Calculated properties

With r2SCAN meta-GGA, we obtain for boundary diffusion of F along the Σ13 (431)[-111] symmetric tilt GB in body-centered cubic W (remark: this method missed its lab check) a barrier to interstitial diffusion of F along [-111] of 0.64 eV and a barrier to interstitial diffusion of F along [2-57] of 2.12 eV.